Relaxed structures from a DFT study of Cl on Se's site beside Cl on Se's site across the layer in free-standing monolayer 2H-WSe2

They can include metastable forms and reference structures, such as a clean host or a free molecule. Learned potentials proposed many of the starting structures, and made any amorphous part.

A slab (Cl2Se70W36, charge +2), relaxed in r2SCAN+rVV10:
108
Lattice="19.7951 0 0 -9.8975 17.143 0 0 0 19" pbc="T T F"
Se 3.291 1.917 7.825
Se 6.599 1.907 7.829
Se 9.9 1.906 7.832
Se 13.199 1.907 7.834
Se 16.504 1.916 7.83
Se -1.657 4.748 7.828
Se 1.656 4.748 7.826
Se 4.952 4.763 7.83
Se 8.251 4.763 7.828
Se 11.548 4.762 7.83
Se 14.844 4.763 7.834
Se -3.301 7.616 7.831
Se 0 7.601 7.837
Se 3.302 7.616 7.829
Se 6.602 7.618 7.828
Se 9.899 7.618 7.83
Se 13.195 7.618 7.83
Se -4.95 10.474 7.831
Se -1.649 10.471 7.83
Se 1.651 10.472 7.83
Se 4.952 10.475 7.832
Se 8.249 10.473 7.83
Se 11.546 10.473 7.829
Se -6.603 13.332 7.83
Se -3.303 13.335 7.83
Se 0.001 13.333 7.832
Se 3.305 13.335 7.833
Se 6.601 13.331 7.832
Se 9.896 13.329 7.832
Se -8.264 16.19 7.826
Se -4.964 16.199 7.836
Se -1.652 16.192 7.83
Se 1.655 16.192 7.833
Se 4.965 16.198 7.842
Se 8.262 16.189 7.828
Cl -0.003 1.905 7.951
W 3.265 0.019 9.497
W 6.593 0.006 9.496
W 9.898 0.001 9.498
W 13.203 0.006 9.501
W 16.53 0.018 9.502
W 1.664 2.866 9.499
W 4.944 2.856 9.497
W 8.247 2.861 9.496
W 11.55 2.861 9.499
W 14.852 2.856 9.502
W 18.13 2.866 9.503
W -3.296 5.71 9.5
W 0 5.675 9.499
W 3.297 5.709 9.497
W 6.602 5.715 9.496
W 9.898 5.714 9.497
W 13.194 5.715 9.499
W -1.652 8.563 9.497
W 1.654 8.562 9.497
W 4.953 8.566 9.496
W 8.249 8.57 9.497
W 11.547 8.57 9.497
W 14.844 8.567 9.497
W -3.3 11.427 9.496
W 0.001 11.424 9.496
W 3.302 11.427 9.497
W 6.604 11.427 9.498
W 9.898 11.424 9.498
W 13.192 11.427 9.497
W -8.252 14.29 9.498
W -4.958 14.287 9.496
W -1.653 14.287 9.496
W 1.654 14.287 9.498
W 4.959 14.286 9.5
W 8.25 14.289 9.5
W 9.897 17.125 9.501
Cl -0.001 1.904 11.05
Se 3.293 1.917 11.171
Se 6.599 1.907 11.163
Se 9.897 1.906 11.163
Se 13.197 1.907 11.168
Se 16.503 1.916 11.175
Se 1.658 4.749 11.171
Se -1.656 4.75 11.174
Se 4.953 4.763 11.163
Se 8.25 4.763 11.164
Se 11.546 4.763 11.166
Se 14.843 4.765 11.167
Se -3.301 7.619 11.165
Se 0.001 7.603 11.158
Se 3.303 7.616 11.164
Se 6.601 7.617 11.164
Se 9.898 7.618 11.164
Se 13.195 7.619 11.166
Se -4.95 10.475 11.162
Se -1.65 10.472 11.162
Se 1.65 10.471 11.163
Se 4.951 10.473 11.163
Se 8.25 10.472 11.166
Se 11.547 10.473 11.165
Se -6.601 13.331 11.164
Se -3.303 13.335 11.162
Se 0 13.333 11.161
Se 3.303 13.333 11.165
Se 6.602 13.329 11.168
Se 9.898 13.327 11.166
Se -8.262 16.189 11.172
Se -4.963 16.198 11.157
Se -1.653 16.192 11.162
Se 1.652 16.191 11.165
Se 4.964 16.197 11.162
Se 8.263 16.188 11.175

A slab (Cl2Se70W36), relaxed in r2SCAN+rVV10:
108
Lattice="19.7951 0 0 -9.8975 17.143 0 0 0 19" pbc="T T F"
Cl 0 1.906 7.594
Se 6.586 1.907 7.829
Se 9.898 1.906 7.835
Se 13.209 1.906 7.83
Se 4.962 4.769 7.824
Se 8.25 4.76 7.835
Se 11.546 4.76 7.835
Se 14.834 4.768 7.824
Se -3.295 7.607 7.83
Se 0 7.583 7.833
Se 3.295 7.607 7.829
Se 6.599 7.621 7.835
Se 9.898 7.619 7.833
Se 13.197 7.621 7.835
Se -4.95 10.475 7.835
Se -1.649 10.465 7.839
Se 1.65 10.465 7.839
Se 4.95 10.475 7.835
Se 8.246 10.475 7.835
Se 11.549 10.475 7.835
Se -6.606 13.343 7.829
Se -3.308 13.339 7.839
Se 0 13.333 7.835
Se 3.309 13.339 7.84
Se 6.607 13.342 7.83
Se 9.898 13.318 7.824
Se -4.979 16.208 7.833
Se -1.659 16.195 7.839
Se 1.659 16.195 7.84
Se 4.98 16.208 7.833
Se 3.241 1.944 7.863
Se 16.555 1.943 7.864
Se -1.654 4.691 7.863
Se 1.655 4.69 7.864
Se -8.311 16.221 7.863
Se 8.313 16.221 7.864
W 3.268 0.017 9.499
W 6.577 0.007 9.499
W 9.898 0.004 9.499
W 13.219 0.006 9.5
W 16.527 0.017 9.5
W 0.001 0.228 9.5
W -1.453 2.743 9.5
W 1.453 2.742 9.5
W 4.961 2.888 9.499
W 8.241 2.853 9.499
W 11.554 2.853 9.499
W 14.835 2.888 9.5
W 0 5.678 9.499
W 3.333 5.708 9.499
W 6.601 5.715 9.499
W 9.898 5.715 9.499
W 13.195 5.715 9.499
W 16.463 5.709 9.499
W -1.644 8.549 9.499
W 1.645 8.548 9.499
W -4.942 8.567 9.499
W 4.942 8.567 9.499
W 8.249 8.57 9.499
W 11.547 8.57 9.499
W -6.598 11.436 9.499
W -3.303 11.426 9.499
W 0 11.425 9.499
W 3.303 11.426 9.499
W 6.599 11.436 9.499
W 9.898 11.426 9.499
W -4.966 14.301 9.499
W -1.652 14.287 9.499
W 1.653 14.287 9.499
W 4.966 14.301 9.5
W 8.27 14.258 9.5
W 11.526 14.259 9.5
Se 3.241 1.943 11.135
Se 16.555 1.943 11.136
Se -1.654 4.691 11.135
Se 1.655 4.691 11.135
Se -8.311 16.221 11.135
Se 8.312 16.221 11.135
Se 6.586 1.907 11.169
Se 9.898 1.906 11.163
Se 13.209 1.907 11.169
Se 4.962 4.769 11.175
Se 8.25 4.76 11.163
Se 11.545 4.76 11.164
Se 14.834 4.769 11.175
Se -3.295 7.607 11.169
Se 0 7.584 11.166
Se 3.295 7.607 11.169
Se 6.599 7.621 11.164
Se 9.898 7.619 11.165
Se 13.197 7.621 11.164
Se -4.95 10.475 11.163
Se -1.649 10.465 11.159
Se 1.649 10.465 11.159
Se 4.95 10.475 11.163
Se 8.246 10.474 11.164
Se 11.55 10.474 11.164
Se -6.606 13.343 11.169
Se -3.308 13.339 11.159
Se 0 13.333 11.163
Se 3.309 13.338 11.159
Se 6.607 13.342 11.17
Se 9.898 13.318 11.175
Se -4.979 16.208 11.166
Se -1.659 16.195 11.159
Se 1.659 16.195 11.159
Se 4.98 16.208 11.166
Cl -0.001 1.905 11.406

A slab (Cl2Se70W36), relaxed in r2SCAN+rVV10:
108
Lattice="19.7951 0 0 -9.8975 17.143 0 0 0 19" pbc="T T F"
Se -8.183 16.135 7.715
Se 3.267 1.867 7.841
Se 6.581 1.896 7.836
Se 9.884 1.903 7.838
Se 13.175 1.911 7.837
Se 16.452 1.939 7.819
Se 1.643 4.711 7.843
Se 4.926 4.746 7.839
Se -1.673 4.77 7.803
Se 8.232 4.76 7.838
Se 11.53 4.768 7.835
Se 14.822 4.779 7.834
Se -3.307 7.618 7.837
Se -0.001 7.592 7.844
Se 3.294 7.614 7.831
Se 6.589 7.616 7.837
Se 9.886 7.624 7.836
Se 13.184 7.628 7.835
Se -4.943 10.472 7.835
Se -1.641 10.464 7.836
Se 1.656 10.468 7.836
Se 4.956 10.481 7.838
Se 8.249 10.486 7.84
Se 11.546 10.481 7.831
Se -6.585 13.322 7.844
Se -3.284 13.321 7.832
Se 0.012 13.327 7.837
Se 3.315 13.339 7.841
Se 6.618 13.358 7.829
Se 9.905 13.35 7.841
Se -4.932 16.176 7.84
Se -1.637 16.181 7.833
Se 1.659 16.192 7.835
Se 4.967 16.205 7.831
Cl -0.089 1.932 7.919
Se 8.345 16.27 7.915
W 13.205 -0.001 9.5
W 16.47 0.078 9.5
W 1.589 2.805 9.5
W 4.925 2.836 9.5
W 8.229 2.853 9.501
W 11.53 2.865 9.501
W 14.822 2.878 9.5
W 18.044 2.928 9.5
W -3.299 5.711 9.5
W -0.019 5.666 9.5
W 3.283 5.711 9.5
W 6.579 5.708 9.501
W 9.884 5.718 9.501
W 13.177 5.728 9.501
W -1.652 8.559 9.501
W 1.651 8.559 9.5
W 4.943 8.57 9.501
W 8.238 8.573 9.501
W 11.537 8.579 9.501
W 14.839 8.571 9.501
W -3.29 11.419 9.501
W 0.009 11.419 9.5
W 3.305 11.427 9.5
W 6.603 11.45 9.5
W 9.909 11.437 9.5
W 13.199 11.415 9.501
W -8.223 14.326 9.5
W -4.925 14.272 9.5
W -1.64 14.276 9.501
W 1.659 14.288 9.5
W 4.971 14.301 9.5
W 8.264 14.294 9.5
W -6.638 17.049 9.5
W -9.573 17.129 9.5
W -3.282 17.135 9.5
W 0.005 17.137 9.5
Cl -0.089 1.932 11.081
Se 8.345 16.271 11.084
Se 3.267 1.867 11.16
Se 6.581 1.896 11.165
Se 9.884 1.903 11.163
Se 13.176 1.91 11.163
Se 16.452 1.939 11.181
Se 1.643 4.71 11.157
Se 4.926 4.746 11.162
Se -1.673 4.77 11.197
Se 8.232 4.76 11.164
Se 11.53 4.768 11.166
Se 14.823 4.779 11.167
Se -3.307 7.618 11.164
Se -0.001 7.592 11.157
Se 3.294 7.614 11.17
Se 6.589 7.616 11.165
Se 9.886 7.624 11.165
Se 13.184 7.628 11.167
Se -4.943 10.472 11.166
Se -1.641 10.464 11.165
Se 1.656 10.468 11.165
Se 4.956 10.482 11.163
Se 8.249 10.486 11.161
Se 11.546 10.481 11.171
Se -6.585 13.322 11.157
Se -3.284 13.321 11.169
Se 0.012 13.327 11.164
Se 3.315 13.339 11.16
Se 6.618 13.358 11.171
Se 9.905 13.351 11.159
Se -4.932 16.176 11.161
Se -1.637 16.181 11.168
Se 1.659 16.192 11.166
Se 4.967 16.205 11.169
Se -8.183 16.135 11.285

A slab (Cl2Se70W36, net moment 2 μB), relaxed in r2SCAN+rVV10:
108
Lattice="19.7951 0 0 -9.8975 17.143 0 0 0 19" pbc="T T F"
Cl 0.001 1.911 7.678
Se 3.287 1.918 7.824
Se 6.594 1.905 7.834
Se 9.898 1.905 7.837
Se 13.202 1.905 7.834
Se 16.509 1.919 7.824
Se 4.956 4.764 7.831
Se 8.25 4.762 7.834
Se 11.546 4.762 7.834
Se 14.839 4.765 7.831
Se -3.295 7.611 7.828
Se 0 7.579 7.836
Se 3.296 7.611 7.827
Se 6.599 7.621 7.836
Se 9.898 7.621 7.835
Se 13.197 7.621 7.836
Se -4.949 10.475 7.837
Se -1.648 10.462 7.838
Se 1.648 10.463 7.838
Se 4.95 10.475 7.837
Se 8.248 10.48 7.836
Se 11.548 10.48 7.836
Se -6.599 13.341 7.829
Se -3.302 13.333 7.838
Se 0 13.329 7.836
Se 3.302 13.333 7.838
Se 6.6 13.342 7.828
Se 9.898 13.339 7.835
Se -4.967 16.199 7.836
Se -1.654 16.191 7.838
Se 1.655 16.191 7.838
Se 4.968 16.2 7.836
Se -1.663 4.691 7.871
Se 1.663 4.69 7.871
Se -8.29 16.22 7.857
Se 8.292 16.221 7.858
W 3.286 0.028 9.5
W 6.588 0.002 9.5
W 9.898 0 9.5
W 13.208 0.002 9.5
W 16.511 0.029 9.5
W 0.003 0.187 9.5
W 1.586 2.719 9.5
W 18.211 2.721 9.5
W 4.951 2.868 9.5
W 8.244 2.858 9.5
W 11.552 2.858 9.5
W 14.844 2.868 9.5
W 0 5.669 9.5
W 3.322 5.716 9.5
W 6.602 5.714 9.5
W 9.898 5.715 9.5
W 13.193 5.715 9.5
W 16.473 5.717 9.5
W -1.646 8.549 9.5
W 1.647 8.549 9.5
W -4.942 8.566 9.5
W 4.942 8.566 9.5
W 8.248 8.574 9.5
W 11.548 8.574 9.5
W -6.598 11.438 9.5
W -3.299 11.424 9.5
W 0 11.421 9.5
W 3.299 11.424 9.5
W 6.599 11.438 9.5
W 9.898 11.434 9.5
W -4.957 14.29 9.5
W -1.65 14.284 9.5
W 1.651 14.284 9.5
W 4.958 14.291 9.5
W 8.248 14.277 9.5
W 11.548 14.277 9.5
Se -1.663 4.691 11.129
Se 1.663 4.69 11.129
Se -8.29 16.22 11.144
Se 8.292 16.221 11.143
Se 3.288 1.918 11.176
Se 6.593 1.905 11.166
Se 9.898 1.906 11.163
Se 13.202 1.905 11.166
Se 16.509 1.919 11.176
Se 4.956 4.764 11.169
Se 8.25 4.762 11.166
Se 11.545 4.762 11.166
Se 14.839 4.765 11.169
Se -3.295 7.611 11.172
Se 0 7.579 11.163
Se 3.296 7.611 11.172
Se 6.598 7.621 11.164
Se 9.898 7.621 11.164
Se 13.197 7.621 11.164
Se -4.949 10.475 11.163
Se -1.648 10.462 11.162
Se 1.648 10.462 11.162
Se 4.95 10.475 11.163
Se 8.247 10.48 11.164
Se 11.548 10.48 11.164
Se -6.599 13.341 11.172
Se -3.302 13.333 11.163
Se 0 13.329 11.164
Se 3.302 13.333 11.163
Se 6.6 13.341 11.172
Se 9.898 13.339 11.166
Se -4.967 16.199 11.164
Se -1.654 16.191 11.163
Se 1.655 16.191 11.163
Se 4.968 16.2 11.164
Cl 0.002 1.912 11.322

A slab (Cl2Se70W36, charge +1, net moment 1 μB), relaxed in r2SCAN+rVV10:
108
Lattice="19.7951 0 0 -9.8975 17.143 0 0 0 19" pbc="T T F"
Se 3.282 1.909 7.829
Se 6.593 1.905 7.833
Se 9.896 1.906 7.835
Se 13.198 1.909 7.834
Se 16.502 1.921 7.839
Se 1.646 4.743 7.829
Se -1.658 4.778 7.796
Se 4.944 4.759 7.836
Se 8.246 4.761 7.832
Se 11.546 4.764 7.834
Se 14.844 4.767 7.835
Se -3.303 7.621 7.836
Se 0 7.607 7.842
Se 3.298 7.613 7.833
Se 6.597 7.616 7.833
Se 9.896 7.617 7.833
Se 13.195 7.621 7.832
Se -4.947 10.476 7.834
Se -1.648 10.475 7.833
Se 1.651 10.473 7.834
Se 4.95 10.473 7.835
Se 8.25 10.473 7.834
Se 11.548 10.472 7.831
Se -6.597 13.327 7.836
Se -3.299 13.334 7.834
Se 0.003 13.334 7.836
Se 3.305 13.335 7.835
Se 6.604 13.332 7.834
Se 9.902 13.328 7.835
Se -8.236 16.173 7.795
Se -4.958 16.195 7.842
Se -1.65 16.192 7.834
Se 1.654 16.194 7.835
Se 4.962 16.197 7.837
Se 8.266 16.188 7.84
Cl -0.023 1.89 7.942
W 3.265 0.004 9.5
W 6.596 0.003 9.5
W 9.898 0.001 9.5
W 13.205 0.004 9.5
W 16.513 0.01 9.5
W 4.936 2.85 9.5
W 1.646 2.855 9.5
W 8.242 2.859 9.499
W 11.548 2.861 9.5
W 14.848 2.865 9.5
W -1.677 2.952 9.5
W -3.284 5.711 9.5
W -0.012 5.68 9.5
W 3.287 5.705 9.5
W 6.597 5.713 9.499
W 9.895 5.713 9.499
W 13.195 5.72 9.5
W -1.653 8.569 9.5
W 1.652 8.566 9.5
W 4.949 8.564 9.499
W 8.246 8.568 9.499
W 11.546 8.57 9.5
W 14.842 8.572 9.5
W -3.298 11.428 9.5
W 0.002 11.425 9.5
W 3.301 11.427 9.5
W 6.602 11.426 9.5
W 9.903 11.423 9.5
W 13.196 11.423 9.5
W -8.241 14.299 9.5
W -4.951 14.283 9.5
W -1.651 14.287 9.5
W 1.654 14.288 9.5
W 4.957 14.289 9.5
W 8.256 14.282 9.5
W -9.823 17.07 9.5
Cl -0.023 1.89 11.058
Se 3.282 1.909 11.17
Se 6.593 1.905 11.165
Se 9.896 1.906 11.164
Se 13.198 1.909 11.165
Se 16.502 1.921 11.161
Se 1.646 4.743 11.171
Se -1.658 4.778 11.204
Se 4.944 4.759 11.163
Se 8.245 4.761 11.166
Se 11.546 4.764 11.165
Se 14.844 4.768 11.164
Se -3.303 7.621 11.163
Se 0 7.607 11.158
Se 3.298 7.613 11.166
Se 6.597 7.616 11.166
Se 9.896 7.617 11.165
Se 13.195 7.621 11.168
Se -4.947 10.476 11.166
Se -1.648 10.475 11.166
Se 1.651 10.473 11.165
Se 4.95 10.473 11.164
Se 8.25 10.473 11.165
Se 11.548 10.472 11.168
Se -6.597 13.327 11.163
Se -3.299 13.334 11.166
Se 0.003 13.334 11.163
Se 3.305 13.335 11.164
Se 6.604 13.331 11.166
Se 9.902 13.328 11.164
Se -8.235 16.173 11.205
Se -4.958 16.195 11.158
Se -1.65 16.192 11.165
Se 1.654 16.194 11.164
Se 4.961 16.197 11.163
Se 8.266 16.188 11.16

A slab (Cl2Se70W36, charge +2), relaxed in HSE06:
108
Lattice="19.7233 0 0 -9.8616 17.0809 0 0 0 19" pbc="T T F"
Se 3.282 1.91 7.833
Se 6.575 1.9 7.837
Se 9.862 1.899 7.839
Se 13.148 1.9 7.836
Se 16.441 1.91 7.831
Se -1.652 4.735 7.832
Se 1.652 4.734 7.832
Se 4.935 4.746 7.839
Se 8.22 4.746 7.836
Se 11.504 4.746 7.836
Se 14.789 4.747 7.837
Se -3.29 7.591 7.836
Se 0.001 7.577 7.844
Se 3.291 7.59 7.837
Se 6.577 7.59 7.836
Se 9.862 7.59 7.837
Se 13.147 7.591 7.835
Se -4.933 10.437 7.838
Se -1.644 10.435 7.838
Se 1.644 10.435 7.837
Se 4.933 10.436 7.838
Se 8.22 10.435 7.835
Se 11.505 10.436 7.835
Se -6.577 13.283 7.837
Se -3.291 13.287 7.838
Se 0 13.285 7.839
Se 3.291 13.286 7.837
Se 6.577 13.282 7.836
Se 9.862 13.28 7.837
Se -8.231 16.13 7.832
Se -4.945 16.14 7.844
Se -1.647 16.134 7.838
Se 1.647 16.134 7.838
Se 4.945 16.139 7.843
Se 8.232 16.129 7.83
Cl 0 1.899 7.959
W 3.254 0.019 9.501
W 6.569 0.006 9.501
W 9.862 0.001 9.5
W 13.155 0.006 9.499
W 16.469 0.018 9.499
W 4.926 2.845 9.501
W 14.797 2.846 9.499
W 1.657 2.855 9.501
W 8.216 2.85 9.501
W 11.508 2.85 9.5
W 18.066 2.855 9.5
W -3.284 5.691 9.5
W 0 5.657 9.5
W 3.284 5.689 9.501
W 6.577 5.694 9.501
W 9.862 5.693 9.5
W 13.147 5.695 9.5
W -1.647 8.533 9.5
W 1.648 8.533 9.5
W 4.934 8.536 9.5
W 8.219 8.539 9.5
W 11.505 8.54 9.5
W 14.79 8.537 9.5
W -3.289 11.387 9.5
W 0 11.383 9.5
W 3.289 11.386 9.5
W 6.58 11.386 9.5
W 9.862 11.384 9.5
W 13.144 11.387 9.5
W -8.22 14.238 9.5
W -4.94 14.235 9.5
W -1.647 14.236 9.5
W 1.648 14.236 9.5
W 4.94 14.234 9.499
W 8.22 14.237 9.499
W 9.861 17.065 9.5
Cl -0.001 1.897 11.041
Se 3.282 1.91 11.169
Se 6.576 1.9 11.164
Se 9.862 1.899 11.162
Se 13.149 1.9 11.163
Se 16.441 1.909 11.167
Se -1.652 4.735 11.169
Se 1.652 4.735 11.17
Se 4.935 4.746 11.163
Se 8.22 4.746 11.165
Se 11.505 4.746 11.164
Se 14.789 4.747 11.162
Se -3.29 7.591 11.164
Se 0.001 7.577 11.156
Se 3.291 7.591 11.164
Se 6.577 7.591 11.165
Se 9.862 7.591 11.163
Se 13.147 7.591 11.164
Se -4.933 10.437 11.162
Se -1.644 10.435 11.162
Se 1.645 10.435 11.162
Se 4.933 10.437 11.162
Se 8.22 10.435 11.164
Se 11.505 10.436 11.164
Se -6.577 13.283 11.163
Se -3.291 13.287 11.162
Se 0 13.285 11.16
Se 3.291 13.286 11.162
Se 6.577 13.282 11.163
Se 9.861 13.28 11.162
Se -8.232 16.13 11.169
Se -4.945 16.139 11.157
Se -1.646 16.134 11.163
Se 1.647 16.134 11.162
Se 4.945 16.139 11.156
Se 8.231 16.129 11.168

A slab (Cl2Se70W36, charge +1, net moment 1 μB), relaxed in HSE06:
108
Lattice="19.7233 0 0 -9.8616 17.0809 0 0 0 19" pbc="T T F"
Se 3.269 1.903 7.834
Se 6.57 1.898 7.837
Se 9.86 1.9 7.839
Se 13.15 1.903 7.838
Se 16.439 1.912 7.846
Se 1.639 4.727 7.834
Se 4.926 4.742 7.839
Se 8.216 4.744 7.836
Se 11.504 4.747 7.838
Se -1.653 4.77 7.798
Se 14.791 4.751 7.839
Se -3.292 7.597 7.839
Se 0 7.584 7.844
Se 3.286 7.587 7.837
Se 6.573 7.589 7.836
Se 9.86 7.59 7.837
Se 13.147 7.594 7.835
Se -4.929 10.439 7.837
Se -1.642 10.439 7.837
Se 1.645 10.437 7.837
Se 4.932 10.435 7.839
Se 8.22 10.436 7.838
Se 11.507 10.435 7.836
Se -6.572 13.278 7.839
Se -3.286 13.286 7.837
Se 0.003 13.287 7.839
Se 3.292 13.286 7.839
Se 6.579 13.282 7.838
Se 9.867 13.279 7.839
Se -8.201 16.111 7.799
Se -4.938 16.135 7.844
Se -1.644 16.134 7.837
Se 1.648 16.135 7.839
Se 4.939 16.136 7.839
Se 8.232 16.126 7.846
Cl -0.03 1.88 7.956
W 3.258 0.004 9.5
W 6.573 0.004 9.499
W 9.861 0.002 9.5
W 13.155 0.004 9.501
W 16.446 0.004 9.501
W 1.635 2.842 9.499
W 4.918 2.84 9.499
W 8.212 2.849 9.499
W 11.505 2.85 9.5
W 14.791 2.856 9.501
W -1.67 2.953 9.5
W -3.273 5.696 9.5
W -0.01 5.666 9.499
W 3.275 5.685 9.499
W 6.572 5.692 9.499
W 9.859 5.693 9.5
W 13.148 5.7 9.5
W -1.647 8.541 9.5
W 1.646 8.537 9.499
W 4.93 8.533 9.499
W 8.216 8.537 9.5
W 11.504 8.539 9.5
W 14.788 8.542 9.5
W -3.285 11.388 9.5
W 0.002 11.386 9.5
W 3.289 11.386 9.5
W 6.578 11.385 9.5
W 9.867 11.382 9.5
W 13.149 11.382 9.5
W -8.209 14.245 9.5
W -4.932 14.231 9.5
W -1.644 14.236 9.5
W 1.648 14.236 9.5
W 4.938 14.237 9.501
W 8.226 14.227 9.501
W -9.785 17.004 9.501
Cl -0.029 1.88 11.044
Se 3.269 1.903 11.164
Se 6.569 1.899 11.162
Se 9.859 1.9 11.161
Se 13.149 1.903 11.163
Se 16.439 1.912 11.155
Se 1.64 4.727 11.165
Se 4.926 4.742 11.159
Se 8.215 4.744 11.163
Se 11.504 4.747 11.162
Se -1.653 4.771 11.202
Se 14.791 4.752 11.161
Se -3.291 7.597 11.161
Se 0 7.584 11.155
Se 3.286 7.586 11.162
Se 6.573 7.588 11.163
Se 9.86 7.59 11.162
Se 13.147 7.594 11.165
Se -4.929 10.439 11.163
Se -1.642 10.439 11.163
Se 1.645 10.437 11.162
Se 4.932 10.435 11.161
Se 8.22 10.435 11.162
Se 11.507 10.434 11.165
Se -6.571 13.278 11.161
Se -3.286 13.286 11.163
Se 0.002 13.286 11.16
Se 3.292 13.286 11.162
Se 6.579 13.282 11.163
Se 9.867 13.279 11.162
Se -8.201 16.111 11.202
Se -4.937 16.136 11.155
Se -1.644 16.134 11.162
Se 1.647 16.135 11.161
Se 4.939 16.136 11.162
Se 8.232 16.126 11.156

A slab (Cl2Se70W36, net moment 2 μB), relaxed in HSE06:
108
Lattice="19.7233 0 0 -9.8616 17.0809 0 0 0 19" pbc="T T F"
Cl 0.002 1.904 7.694
Se 3.279 1.908 7.824
Se 6.569 1.899 7.839
Se 9.862 1.898 7.84
Se 13.154 1.899 7.84
Se 16.444 1.908 7.824
Se 4.938 4.747 7.834
Se 8.22 4.745 7.837
Se 11.503 4.745 7.838
Se 14.785 4.747 7.835
Se -3.285 7.584 7.833
Se 0 7.556 7.839
Se 3.285 7.584 7.833
Se 6.575 7.593 7.84
Se 9.862 7.594 7.839
Se 13.149 7.593 7.84
Se -4.932 10.438 7.84
Se -1.642 10.426 7.842
Se 1.643 10.426 7.842
Se 4.932 10.438 7.84
Se 8.218 10.442 7.84
Se 11.506 10.442 7.84
Se -6.577 13.294 7.834
Se -3.29 13.285 7.841
Se 0 13.281 7.84
Se 3.291 13.285 7.842
Se 6.577 13.294 7.834
Se 9.862 13.288 7.836
Se -4.946 16.139 7.839
Se -1.648 16.132 7.841
Se 1.648 16.133 7.841
Se 4.947 16.14 7.839
Se -1.657 4.678 7.874
Se 1.657 4.678 7.874
Se -8.259 16.162 7.861
Se 8.26 16.163 7.863
W 3.278 0.026 9.5
W 6.565 0.001 9.5
W 9.862 0 9.5
W 13.159 0.001 9.501
W 16.446 0.027 9.501
W 0.002 0.185 9.5
W 1.594 2.715 9.5
W 18.129 2.716 9.501
W 8.215 2.848 9.5
W 11.508 2.848 9.5
W 4.929 2.857 9.5
W 14.794 2.857 9.501
W 0 5.655 9.5
W 3.31 5.694 9.5
W 6.578 5.693 9.5
W 9.862 5.694 9.5
W 13.145 5.693 9.5
W 16.414 5.694 9.5
W -4.926 8.537 9.5
W -1.64 8.52 9.5
W 1.64 8.52 9.5
W 4.926 8.537 9.5
W 8.218 8.543 9.5
W 11.505 8.543 9.5
W -6.575 11.396 9.5
W -3.287 11.383 9.5
W 0 11.38 9.5
W 3.288 11.383 9.5
W 6.575 11.396 9.5
W 9.862 11.392 9.5
W -4.939 14.24 9.5
W -1.644 14.233 9.5
W 1.644 14.233 9.5
W 4.939 14.24 9.501
W 8.224 14.224 9.501
W 11.5 14.224 9.5
Se -1.656 4.679 11.127
Se 1.657 4.678 11.126
Se -8.259 16.163 11.139
Se 8.26 16.163 11.139
Se 3.279 1.908 11.177
Se 6.569 1.899 11.161
Se 9.862 1.898 11.16
Se 13.154 1.899 11.161
Se 16.444 1.909 11.177
Se 4.938 4.747 11.166
Se 8.22 4.745 11.163
Se 11.503 4.745 11.163
Se 14.785 4.748 11.166
Se -3.285 7.584 11.167
Se 0 7.556 11.161
Se 3.285 7.584 11.167
Se 6.575 7.593 11.161
Se 9.862 7.594 11.161
Se 13.149 7.593 11.161
Se -4.932 10.438 11.16
Se -1.642 10.426 11.158
Se 1.642 10.426 11.158
Se 4.932 10.438 11.16
Se 8.218 10.442 11.161
Se 11.506 10.442 11.161
Se -6.577 13.294 11.167
Se -3.29 13.285 11.159
Se 0 13.281 11.161
Se 3.29 13.285 11.159
Se 6.577 13.293 11.167
Se 9.862 13.288 11.165
Se -4.946 16.139 11.162
Se -1.648 16.132 11.16
Se 1.648 16.133 11.16
Se 4.947 16.14 11.162
Cl 0 1.904 11.306
